gaseous SiMe(CF3), name: methyl(trifluoromethyl)silicon / G0W0@ωB97X-D3(BJ)//ωB97X-D3(BJ) (remark: not checked against measurements) / binding energy of occupied level 11 (counted from the highest, with levels of like energy grouped) 23.0 eV / binding energy of occupied level 12 (counted from the highest, with levels of like energy grouped) 23.4 eV / binding energy of occupied level 13 (counted from the highest, with levels of like energy grouped) 37.7 eV / binding energy of occupied level 14 (counted from the highest, with levels of like energy grouped) 40.1 eV